tetragonal SrInBi2 intermetallic (space group No. 123) by HSE06 hybrid DFT → D(E) averaged from about 0.4 eV below to about 0.4 eV above EF 0.351 states/eV per atom
orthorhombic Ti4In intermetallic (space group No. 71) by v2-sregTM → D(E) averaged from about 0.4 eV below to about 0.4 eV above EF 1.242 states/eV per atom
orthorhombic Sc3TiNiPt intermetallic (space group No. 51), periodic 2/2 multilayer by r2SCAN meta-GGA → D(E) averaged from about 0.4 eV below to about 0.4 eV above EF 0.898 states/eV per atom
Ag2B (space group P63/mmc) by DFT-LDA → D(E) averaged from about 0.4 eV below to about 0.4 eV above EF 0.325 states/eV per atom
orthorhombic RuWO4 (ruthenium tungsten oxide) (space group No. 65), periodic 1/1 multilayer by SCAN+rVV10 → D(E) averaged from about 0.4 eV below to about 0.4 eV above EF 0.411 states/eV per atom
rhombohedral Hg4SrBiAs (mercury strontium bismuth arsenide) (space group No. 160), periodic 1/1 multilayer by r2SCAN meta-GGA → D(E) averaged from about 0.4 eV below to about 0.4 eV above EF 0.328 states/eV per atom
InGaAl2Sb2As2 (space group P222), 2 + 2 superlattice by DFT (PBEsol) → D(E) averaged from about 0.4 eV below to about 0.4 eV above EF 0.378 states/eV per atom
tetragonal Zn2VS4 (zinc vanadium sulfide) (space group No. 82) by optPBE-vdW → D(E) averaged from about 0.4 eV below to about 0.4 eV above EF 0.313 states/eV per atom, spin polarisation in the vicinity of the Fermi level 93.50 %, largest atomic spin magnetic moment 0.997 μ_B
tetragonal GePbC (space group No. 109) by AM05 (remark: doubtful: the cell's symmetry or starting geometry may have kept it from a lower structure) → D(E) averaged from about 0.4 eV below to about 0.4 eV above EF 0.444 states/eV per atom
hexagonal Mg2Pt2AlGa intermetallic (space group No. 187), periodic 1/1 multilayer by DFT (PBEsol) → D(E) averaged from about 0.4 eV below to about 0.4 eV above EF 0.304 states/eV per atom
tetragonal Mg2LiY intermetallic (space group No. 123), periodic 3/3 multilayer by HSE06 hybrid DFT → D(E) averaged from about 0.4 eV below to about 0.4 eV above EF 0.581 states/eV per atom
Ir2PtNi (space group I-4m2) by MS1 → D(E) averaged from about 0.4 eV below to about 0.4 eV above EF 1.107 states/eV per atom
rhombohedral Ti3Hf3Te4Se2 (space group No. 155), periodic 1/1 multilayer by revTPSS → D(E) averaged from about 0.4 eV below to about 0.4 eV above EF 0.326 states/eV per atom
tetragonal MnNi2Pd2Cu3 intermetallic (space group No. 123), periodic 2/2 multilayer by DFT (PBEsol) (remark: not the ground state) → D(E) averaged from about 0.4 eV below to about 0.4 eV above EF 0.940 states/eV per atom, spin polarisation in the vicinity of the Fermi level 5.02 %, largest atomic spin magnetic moment 3.365 μ_B, MAE per atom (> 0 for easy axis) 0.012 meV/atom, MCA energy density (+ easy axis, − easy plane) 0.159 MJ/m³, mL (most magnetic element) 0.014 μ_B
orthorhombic CaLaCu2Ge4 (calcium lanthanum copper germanide) (space group No. 38) by HSE06 hybrid DFT → D(E) averaged from about 0.4 eV below to about 0.4 eV above EF 0.243 states/eV per atom
orthorhombic FeCoZnSi (iron cobalt zinc silicide) (space group No. 51), periodic 2/2 multilayer by MS1 → D(E) averaged from about 0.4 eV below to about 0.4 eV above EF 0.415 states/eV per atom, spin polarisation in the vicinity of the Fermi level 8.33 %, largest atomic spin magnetic moment 0.554 μ_B
MoIr3 (space group P63/mmc) by r2SCAN meta-GGA → D(E) averaged from about 0.4 eV below to about 0.4 eV above EF 0.617 states/eV per atom
tetragonal Lu2La2SiGeO (space group No. 107), periodic 1/1 multilayer by DFT (PBEsol) → D(E) averaged from about 0.4 eV below to about 0.4 eV above EF 0.726 states/eV per atom
tetragonal CaMgLa2Ga8 intermetallic (space group No. 115), periodic 1/1 multilayer by rev-vdW-DF2 → D(E) averaged from about 0.4 eV below to about 0.4 eV above EF 0.572 states/eV per atom
tetragonal CdMgTeSe (space group No. 99), periodic 2/2 multilayer by DFT (PBEsol) → D(E) averaged from about 0.4 eV below to about 0.4 eV above EF 0.198 states/eV per atom
Ag4Au2InSn (space group P3m1), 1 + 1 superlattice by WC → D(E) averaged from about 0.4 eV below to about 0.4 eV above EF 0.297 states/eV per atom
orthorhombic V4PdIn intermetallic (space group No. 65) by vdW-DF-cx → D(E) averaged from about 0.4 eV below to about 0.4 eV above EF 0.966 states/eV per atom
triclinic Co2NiPdSi4 (cobalt nickel palladium silicide) (space group No. 1), periodic 2/2 multilayer by LAK → D(E) averaged from about 0.4 eV below to about 0.4 eV above EF 0.347 states/eV per atom
tetragonal CrFeIr6 intermetallic (space group No. 123), periodic 1/1 multilayer by DFT-LDA → D(E) averaged from about 0.4 eV below to about 0.4 eV above EF 1.018 states/eV per atom, spin polarisation in the vicinity of the Fermi level -2.08 %, largest atomic spin magnetic moment 1.911 μ_B
Cr2B (space group I4/mcm) by r2SCAN meta-GGA → D(E) averaged from about 0.4 eV below to about 0.4 eV above EF 0.747 states/eV per atom
rhombohedral Ba2PtCu intermetallic (space group No. 160) by DFT (PBEsol) → D(E) averaged from about 0.4 eV below to about 0.4 eV above EF 0.735 states/eV per atom
trigonal niobium subcarbide (space group No. 164) by PBEsol+SOC → D(E) averaged from about 0.4 eV below to about 0.4 eV above EF 0.521 states/eV per atom
rhombohedral Zr2GaC (zirconium gallium carbide) (space group No. 160) by r2SCAN meta-GGA → D(E) averaged from about 0.4 eV below to about 0.4 eV above EF 0.394 states/eV per atom
tetragonal Mg2Ca6CN (space group No. 123), periodic 1/1 multilayer by optB88-vdW → D(E) averaged from about 0.4 eV below to about 0.4 eV above EF 0.883 states/eV per atom
Ti3Pd (space group Pm-3n) by WC → D(E) averaged from about 0.4 eV below to about 0.4 eV above EF 1.367 states/eV per atom
Zr2WSi2 (space group P4/mbm) by r2SCAN meta-GGA → D(E) averaged from about 0.4 eV below to about 0.4 eV above EF 0.344 states/eV per atom
α-yttrium by r2SCAN-L → D(E) averaged from about 0.4 eV below to about 0.4 eV above EF 1.722 states/eV per atom